Task: estimate the hybrid DFT (HSE06) result for Ag substituting for Ti in rock-salt titanium carbide (Fm-3m) (1 in 16).
Answer: density of states within about 0.4 eV of the Fermi level 0.136 states/eV per atom

Q: What does hybrid DFT (HSE06) give for a (11-20)-oriented rhombohedral Pd4Sc2LaMg surface (R-3m) (6.8 Å film)?
A: The work function is 3.5 eV.

Task: estimate the DFT (r2SCAN) result for Nb substituting for vanadium in tetragonal W2VSi6 (I4/mmm) (1 in 4).
Answer: substitution energy 0.1 eV

Q: What does DFT (r2SCAN) give for the (010) surface of Nb3AsP2 (Fdd2) (7.1 Å film)?
A: The electron affinity is 4.0 eV.